Calculated properties

LAK on r2SCAN geometries gives a Zn atom (bonded to 4 O; 3.74 Å from the defect) (the higher in coupling of 2 such) at interstitial H (charge -1; as a hydroxyl; nearest metals Zn at 2.5 Å, Zn at 2.6 Å, Ga at 2.7 Å, In at 2.7 Å and In at 2.8 Å) in a-InGaZnO (In:Ga:Zn = 5:1:6) (remark: such values missed their lab check; a learned potential made the glass; it may ionize in a larger cell; metals trap two of the electrons, and in HSE06 such forms are almost never as stable as charge +1; includes a lasting rearrangement of the glass) a ⁶⁷Zn NMR quadrupolar coupling parameter C_Q of 28.5 MHz. RPBE gives P diffusion along the coherent interface of Rh(111) with Ru(0001) (commensurate 1:1 supercell, rotated 0°, with Ru strained -0.6%/-0.6%) (remark: the same calculation in r2SCAN missed its lab check; an idealized interface) an energy of substitutional P above the most favourable P configuration there of 0.00 eV, an energy of the P_Rh–V_Rh pair relative to the most stable P state there of 1.25 eV and an energy of interstitial or interstitialcy P above the most favourable P configuration there of 0.70 eV. PBEsol (partly with r2SCAN force constants) + T-matrix and Boltzmann transport predicts that Na(B) in zinc-blende BAs (net charge -2, off-centre Na in the optimised geometry, akin to an interstitial with an adjacent vacancy, scattering by mobile carriers omitted) (remark: the same calculation in r2SCAN missed its lab check on dopants that give free carriers; rough, as it's largely extrapolated to long waves; from a small supercell, whose images affect the defect strongly; rough, as a distortion around the defect is nearly unstable) has a phononic thermal conductivity at 300 K with 1 × 10²¹ defects per cubic centimetre of 29.2 W m-1 K-1. PW6B95-D3(BJ)//ωB97X-D3(BJ) gives the bimolecular oxidative-addition reaction between RuH2(PF3)3(g) and CH3OH(g) producing RuH3(CH3O)(PF3)3(g) (remark: the same calculation in ωB97M-V missed its lab check on transition metals' reaction enthalpies; a species has a lower, rearranged form; a species is a high-lying quintet, not what would really form) a H(products) − H(reactants) at 298 K of 522.6 kJ/mol. r2SCAN+rVV10 predicts that O-deficient orthorhombic Pca2_1 Hf0.5Zr0.5O2 with uncompensated vacancies on 3.12% of the O sites (biaxially strained (-2%) (001) film, one Hf16Zr16O62 special quasi-random supercell, monodomain state, direction 1 the long axis and direction 3 the polar axis, with P measured from fluorite) (remark: not checked against measurements) has an elastic tensor component C11 of 447 GPa, an elastic tensor component C22 of 393 GPa, an elastic tensor component C33 of 388 GPa, an elastic tensor component C23 of 142 GPa, an elastic tensor component C13 of 139 GPa and an elastic tensor component C12 of 201 GPa. B3LYP-D4/C-PCM gives the transition state in the aqueous oxidation of the Ge-Ge bond of Ge(GeH3)2(OH)-GeH3 (a cluster model of germanium) by H2O2 (3 further explicit waters, etchant at 1 mol/L, one-step oxidation; at this point: 2 Ge-O bonds form, Ge-Ge breaks and O-O breaks) a Ge-Ge bond distance (bond to the leaving group) of 2.543 angstrom, an imag. freq. (abs. value) of 497 cm-1, a r(Ge–O, forming) of 2.082 angstrom and an entering group–reaction centre–leaving group angle of 66 deg. r2SCAN with semicore states gives an O atom (bonded to 3 Ga at 1.87 to 2.07 Å) in amorphous oxide of In and Ga in the atomic ratio 1:2 (defect-free quenched configuration #4) (remark: such values missed their lab check; a learned potential made the glass) a ¹⁷O quadrupole coupling constant (C_Q) of 3.60 MHz. RPBE//r2SCAN+rVV10 gives the removal of one surface atom as Ge(g) on H/Si0.5Ge0.5(100)-(2×1) (one H per dimer atom) + 6.5 O(ads) per nm² (1.23 nm² surface cell) (remark: not checked against measurements; a rebuilt layer, which a real surface needn't reach; an upper bound; one random arrangement of the alloy) a removal energy at the easiest site found, with any ligands taken from the surface of 5.11 eV. HISS gives N on O's site in cubic Sc2O3 (Ia-3) (net spin 1 μB at charge +4 and 2 μB at charge +3, in a metastable form at charge +3) (remark: it has rearranged away from the named sites; one charge is never the lowest (negative U)) a configuration coordinate displacement ΔQ for the +4/+3 transition of 2.29 amu^½ Å and a maximum atomic displacement between charge states +4 and +3 of 0.17 angstrom. RPBE//rev-vdW-DF2 predicts that SiH3N(CH3)2 adsorbed on Si-terminated PtSi(011) (axes b < a < c) precovered with 5.1 F per nm² (surface cell area 1.58 nm²) (remark: the same calculation in rev-vdW-DF2 missed its lab check on clean surfaces) has an adsorption energy E_ads (negative = bound) of 0.10 eV and a ΔE_ads relative to the clean surface (positive = weaker adsorption) of 0.41 eV. PBEsol ΔSCF on r2SCAN+rVV10 geometries predicts that a C atom (in C4H10O3P; bonded to 2 H, C and P) of reacted BuPO3H2 (split into C4H10O3P (on Ti) and H (on Ti)) on clean (100) surface of TiN (surface coverage 0.56 nm⁻²) (remark: its lab check passed, but had no case like this; other products may be lower; the hole is probably overscreened in this small cell; a charge-transfer final state, so the main line may lie higher) has a binding energy of the C 1s photoemission line (zero at the Fermi level, calibrated using one measured line) of 285.86 eV. r2SCAN+rVV10 predicts that the reaction Ge-Se + HBr → Ge-Br + H-Se of one molecule with one Ge-Se bond in amorphous GeSe2 (at one 2.44 Å bond picked for a low product, with the attacked Ge bonded to 2 Se, and the leaving Se to 2 Ge at an angle of 94° to the bond) (remark: a learned potential made the glass; leaves out any barrier to the bond's final parting) has a theoretical Γ-point band gap of the cell at the transition state of 1.23 eV. RPBE-D3//r2SCAN+rVV10 gives NO adsorbed on hydroxylated wurtzite ZnO(0001), with 5.6 bridging OH per nm² (coverage 0.92 per nm², intact) (remark: not checked against measurements; a self-trapped state could be lower; the gap nearly closes, so it's sensitive to the cell and method; the slab has an unscreened polarization field; a bond of the surface opens) an adsorption energy (negative if bound) of -0.63 eV. ωB97M-V//r2SCAN+rVV10 gives the reaction GaCl3(g) + H* → GaCl2* + HCl(g) (exchange with a surface group; the two bonds swap partners) at a surface Ge atom on hydrogen-passivated germanium (110) surface (1.36 nm² surface cell) (remark: not checked against measurements) a reactant adsorption energy (negative if bound) of -0.64 eV, a reaction energy ΔE, separated reactants → separated products of 0.07 eV, a reaction energy from separated reactants to adsorbed products, before desorption of -0.15 eV and an E_des of the gaseous product of 0.22 eV. PBEsol ΔSCF on r2SCAN+rVV10 geometries gives a C atom (bonded to 3 H and N; 2.6 Å above the adsorbate-free surface's top heavy atom; one of 5 alike) of intact adsorbed HfCp(NMe2)3 on clean β-Ga2O3(010) surface (surface coverage 0.73 nm⁻²) (remark: not checked against measurements; the surface is metastable, as it has a lower form; partly dissociated, with a bond stretched by over 18%; a bond of the surface opens) a carbon 1s binding energy relative to that of C bonded to 3 H and one N in cyclopentadienyl tris(dimethylamino)hafnium vapour of 0.58 eV. r2SCAN+rVV10 gives a polar tetragonal (P4mm) PbTiO3(001) slab between the (001) faces of two short-circuited copper electrodes (TiO2-terminated bottom, PbO-terminated top, 16 cation monolayers, fcc Cu electrodes strained to match the film, abrupt single-domain supercell, polarization pointing toward the top electrode, plane 1 at the interface the polarization points away from) (remark: not checked against measurements; the electrode is strained by up to 8.7%) a cation ⟨q_Bader⟩ in cation layer 7 of 2.30 e, a cation ⟨q_Bader⟩ in cation layer 8 of 1.43 e, a cation ⟨q_Bader⟩ in cation layer 9 of 2.30 e, a cation ⟨q_Bader⟩ in cation layer 10 of 1.43 e, a cation ⟨q_Bader⟩ in cation layer 11 of 2.30 e and a cation ⟨q_Bader⟩ in cation layer 12 of 1.43 e. HSE06 (partly with r2SCAN force constants) + T-matrix and Boltzmann transport predicts that Cu(Hf) in monoclinic HfO2 (No. 14) (1×10²⁰ defects per cm³ in the -2 charge state, 1 unpaired spin each, Cu displaced from the lattice site, without phonon-carrier scattering) (remark: the same calculation in r2SCAN missed its lab check on dopants that give free carriers; the defect's scattering is probably a little low; leaves out scattering by the defect's spin or reorientation; the host's anharmonic force constants fit less well than usual) has an average rate of phonon scattering by defects at 1.5 THz from bond-stiffness changes alone of 11 ns⁻¹, an average rate of phonon scattering by defects at 2 THz from bond-stiffness changes alone of 69 ns⁻¹, an average rate of phonon scattering by defects at 3 THz from bond-stiffness changes alone of 68 ns⁻¹, an average rate of phonon scattering by defects at 4 THz from bond-stiffness changes alone of 72 ns⁻¹, an average rate of phonon scattering by defects at 6 THz from bond-stiffness changes alone of 94 ns⁻¹ and an average rate of phonon scattering by defects at 8 THz from bond-stiffness changes alone of 95 ns⁻¹. r2SCAN ΔSCF gives an O atom (neighbours Ga at 1.80 Å (which has 4 O), Zn at 1.91 Å (4 O), Zn at 1.92 Å (4 O)) in amorphous oxide of Ga and Zn in the atomic ratio 1:2 (defect-free quenched configuration #5) (remark: not checked against measurements; a learned potential made the glass) a ΔBE(O 1s) relative to the O mean in the defect-free film of -0.73 eV. LAK on r2SCAN geometries predicts that an O atom (bonded to 2 Ga and 1 Zn at 1.83 to 1.94 Å) (the lower in coupling of 2 such) in amorphous oxide of Ga and Zn in the atomic ratio 2:1 (defect-free quenched configuration #3) (remark: such values missed their lab check; a learned potential made the glass) has a ¹⁷O quadrupole coupling constant (C_Q) of 4.99 MHz. ωB97M-V/C-PCM//B3LYP-D4 gives the Ta-O hydrolysis step in acidic wet etching of Ta2O5 (modeled by the TaO(OH)2-OTaO(OH)2 cluster) with aqueous H3O⁺ (hydrolytic pathway, 1 M etchant, 3 added explicit waters) (remark: this method missed its lab check; the change with temperature is unreliable; the metal has fewer neighbors than in many solids, so may react far more easily than its film; the metal may hold too few waters; ωB97M-V's barriers on metals are below measured ones; forms with a further bridge, which can be much lower, were left out) a log10 of the pseudo-first-order Eyring rate constant per bond in s⁻¹ at 80 °C and 1 mol/L etchant of 1.0 and a log10 of the pseudo-first-order Eyring rate constant per bond in s⁻¹ at 160 °C and 1 mol/L etchant of 3.2. HSE06 ΔSCF on r2SCAN+rVV10 geometries gives a surface Si atom (bonded to 3 N, and to N of the adsorbate; 0.3 Å below the adsorbate-free surface's top heavy atom; one of 2 alike) beside intact adsorbed SiH(NMe2)3 on clean β-Si3N4(0001) surface (surface coverage 0.67 nm⁻²) (remark: its lab check passed, but had no case like this; the surface is metastable, as it has a lower form; at best metastable, as a reacted form is lower) an E_B(Si 2p3/2) (adsorbate-free surface E_vac = 0, calibrated to one experimental line) of 106.94 eV and a Si 2p3/2 core-level shift with respect to the substrate line of 0.13 eV. r2SCAN+rVV10 gives the reaction Al-O + H2 → Al-H + H-O of one molecule with one Al-O bond in Zr2Al2O7 in the amorphous state (at one 1.81 Å bond picked for a low product, with the attacked Al bonded to 5 O, and the leaving O to 2 Al and 1 Zr at angles of 104° and 136° to the bond, at the transition state) (remark: a learned potential made the glass; the attacked bond doesn't fully break) a net Bader charge of the aluminum atom under attack of 2.48 e, a net atomic charge of the leaving O from Bader analysis of -1.40 e, a QTAIM charge of the molecule's attacking H atom of -0.51 e and a transferred-H Bader charge of 0.36 e. HISS predicts that a near-interfacial V_O center in the SiO2 (amorphous)/β-Ga2O3(-201) stack (5.1 Å into the amorphous SiO2 from interface 1, total charge 0, reaction: Si-Si + H2 → Si-H + H-Si) (remark: one path at one site in one model; the reactants have a lower arrangement; not checked against measurements) has an energy change from the isolated neutral site and gaseous H2 to the initial state of 0.49 eV. r2SCAN gives an In atom (bonded to 6 O; 3.72 Å from the defect) at an O vacancy (charge +2; the missing O was bonded to 3 Ga; nearest metals Ga at 1.6 Å, Ga at 2.0 Å, Ga at 2.1 Å, In at 2.9 Å and Ga at 3.6 Å) in amorphous In-Ga oxide (In:Ga = 1:5) (remark: such values missed their lab check, which had only other elements; a learned potential made the glass) an indium-115 quadrupolar coupling C_Q of -290 MHz and a η_Q of 0.34. r2SCAN predicts that 1L AgGaP2Se6 (CuInP2S6 prototype) (nonpolar reference, fully relaxed) (remark: not checked against measurements; it has no polar well) has a total energy minus that of the polar form of -0.01 meV per 10-atom cell. r2SCAN on HSE06 geometries gives Te on Si's site next to interstitial O in diamond cubic Si (Fd-3m) (charge +1, spin 1/2, about Cs symmetry, nucleus: O with 2 Si at 1.60 to 1.63 Å, part of the defect, 4.02 Å from the atom with the most spin) (remark: probably depends on the cell's size) an eQV_zz/h at the ¹⁷O nucleus of -5.03 MHz and a N↑ − N↓ in the atom's Voronoi cell of 0.005 electrons. rev-vdW-DF2 gives PH3 on clean IrO2(110) (molecular adsorbate, areal density 0.83 nm⁻²) (remark: the thin slab distorts; at best metastable, as a reacted form is lower in r2SCAN+rVV10) a shortest P-Ir bond length between adsorbate and surface of 2.27 angstrom. ωB97M-V/SMD//B3LYP-D4 with 12 explicit outer waters gives aqueous [Fe(C2H5O7P2)(H2O)4]⁻ (octahedral, quintet, ligand bound by 2 phosphoryl O, protonated at alcohol O and phosphoryl O; ligand, in any protonation state: 1-hydroxyethane-1,1-diphosphonate) a Σq_IAO(outer H2O) of -0.28 e. r2SCAN+rVV10 predicts that layered hexagonal (held flat) AlN with Zr on 6.25% of the cation sites and compensating vacancies on 2.08% of the cation sites (clamped to the wurtzite phase's (0001) plane at +2% biaxial strain, one quasi-random Al44Zr3N48 cell) (remark: not checked against measurements) has a cell parameter a of 3.212 angstrom and a c-axis lattice parameter of 4.334 angstrom. PBEsol on HSE06 geometries predicts that a defect pair of vanadium substituting for Si and Al substituting for Si in 4H-SiC (4H polytype, charge -1, spin 1/2, on the hexagonal site of Si and the quasi-cubic site of Si, about Cs symmetry, nucleus: C with 3 Si at 1.87 Å and 1 V at 1.97 Å, 1.97 Å from the atom with the most spin, mean of 2 alike) has an A_iso(¹³C) of -13.8 MHz, a b(¹³C) (where A∥ = a + 2b) of 0.81 MHz and a N↑ − N↓ in the atom's Voronoi cell of 0.000 electrons. RPBE//rev-vdW-DF2 gives the reaction Ru(chd)* → Ru(cyclo[CH2CHCHCHCHCH])* + H* on Ru(10-15) precovered with 13.3 O per nm² (1.35 nm² cell, chd: 1,3-cyclohexadiene) (remark: this method puts whole depositions too far uphill; the layer rearranges into a higher form than its reference, and a lower one may exist; the search may have missed a lower arrangement of the layer) a surface reaction energy ΔE, each adsorbate in its own cell of 0.96 eV. r2SCAN+rVV10//rev-vdW-DF2 gives SiH3CH3* → SiH2CH3* + H* on the Si-terminated Mo3Si(110) surface with 7.4 CH3/nm² preadsorbed (surface cell area 1.35 nm²) (remark: the same calculation in rev-vdW-DF2 missed its lab check on clean surfaces' barriers; the layer has a lower arrangement that the search missed; the layer rearranges into a higher form than its reference, and a lower one may exist) a ΔE_TS relative to the clean surface (gas-phase reference for both) of 1.11 eV.